Calculated properties

compound & space group & case & functional & density of electronic states g(E) within roughly 0.2 eV on either side of the Fermi level [states/eV per atom] \\
\hline
LiAg (10$\bar{1}$0) & No. 166 & 5.1 Å film & DFT-PBE & 0.368 \\
VMoN$_2$ (11$\bar{2}$0) & No. 187 & 6.9 Å film & DFT-PBE & 0.568 \\